r2SCAN run on peroxide defect formed by hole self-trapping (charge state +2) in amorphous In-Ga-Zn-O (In:Ga:Zn = 2:1:1), on atoms within a few Å of an O site at the top of the valence band, originally bonded to Ga at 1.88 Å, Zn at 1.88 Å, Zn at 1.91 Å (remark: a learned potential made the glass; not checked against measurements, and a related check on crystals missed; a single hole may be bound too weakly; one site in one model; the holes would rather be in the valence band) finished: effective correlation energy U = 0.25 eV
PBE0-D3(BJ)//ωB97X-D3(BJ) run on reactant-complex minimum on the gas-phase potential energy surface for the oxidative addition Co(CO)2(NO) + H2O → CoH(OH)(CO)2(NO), singlet (remark: not checked against measurements; spin-contaminated) finished: enthalpy at 298 K relative to the separated reactants = -50.8 kJ/mol
r2SCAN + a wind-force scattering model run on trigonal Pt2Al3 in P-3m1, vacancy-mediated Al self-diffusion jump, 2.87 Å jump with fractional vector 0.33, 0.67, -0.29, from the 2d Al site to an equivalent one (remark: this method missed its lab check; its sign is often wrong in transition metals) finished: electron-wind coefficient K, the wind's effective charge times the resistivity (negative if pushed along the electron flow) (current along the jump) = -81 μΩ cm, electron-wind coefficient K, the wind's effective charge times the resistivity (negative if pushed along the electron flow) (current along c) = -99 μΩ cm, electron-wind coefficient K, the wind's effective charge times the resistivity (negative if pushed along the electron flow) (current across c) = -73 μΩ cm
transition-state theory on r2SCAN+rVV10 run on amorphous Ta2O5 with 4.7 OH per 100 Å² of surface, reaction Ru(tmm)(CO)3 → Ru(tmm)(CO)2* + CO (Ru(tmm)(CO)3 = tricarbonyl(trimethylenemethane)ruthenium) at a full inhibitor layer of trimethoxy(propyl)silane (bound by Si(nPr)(OMe)3 + H* → SiC5H13O2* + CH4O; 1.6 per nm²), less one molecule per cell,, 1.27 nm² cell, gas at 10 Pa (remark: not checked against measurements; an unconfirmed saddle; one patch of a glass that a learned potential made; the slab has a lower form; with estimated vibrations) finished: log10 of the prefactor of the reaction from the adsorbed state in s⁻¹ (250 °C) = 12.8, log10 of the rate constant of the reaction from the adsorbed state in s⁻¹ (250 °C) = -2.7
HSE06 run on alpha-Al2O3 in R-3c, interstitial P (P_i), with the pure elements as reservoirs (remark: a lower state may be missing; not converged with the cell's size; an unsure finite-size correction; not checked against measurements) finished: formation energy with Fermi level at valence band top (charge +5) = -8.51 eV
HSE06 + Boltzmann transport with a constant relaxation time run on orthorhombic Lu2Au in Pnma, r2SCAN structure, axes b < a < c (remark: the same calculation in r2SCAN missed its lab check on Hall coefficients for a constant mean free path; the mean Hall coefficient's sign depends on the scattering that is assumed) finished: ordinary weak-field Hall coefficient at 295 K (negative if electron-like) (field along a) = 12.4 ×10⁻¹⁰ m³/C, ordinary weak-field Hall coefficient at 295 K (negative if electron-like) (field along b) = -27.7 ×10⁻¹⁰ m³/C, ordinary weak-field Hall coefficient at 295 K (negative if electron-like) (field along c) = 7.29 ×10⁻¹⁰ m³/C, ordinary weak-field Hall coefficient at 295 K (negative if electron-like) (averaged over directions) = -2.65 ×10⁻¹⁰ m³/C
r2SCAN run on amorphous indium gallium zinc oxide with an atomic ratio of In:Ga:Zn = 2:1:2, Zn atom (bonded to 4 O; 2.80 Å from the defect) at interstitial H (charge +1; as a hydroxyl; nearest metals Ga at 2.4 Å, In at 2.4 Å, In at 2.7 Å, Zn at 2.8 Å and Zn at 3.0 Å) (remark: not checked against measurements; a learned potential made the glass; without the cell's charged background, about 0.2 eV higher per unit of positive charge; with the core hole its sign may differ) finished: initial-state Zn 1s binding-energy shift (relative to its element's mean in the defect-free film) = 0.00 eV, initial-state Zn 1s binding-energy shift (relative to the same atom without the defect) = 0.33 eV
B3LYP-D4/C-PCM run on second transition state of In-As bond rupture in the wet etching of InAs by aqueous OH⁻ (cluster model InCl2(H2O)-AsH2), 3 further explicit waters, etchant at 1 mol/L, hydrolysis; at this point: In-As breaks finished: In-As distance (bond to the leaving group) = 3.562 Å, magnitude of the imaginary frequency = 50 cm-1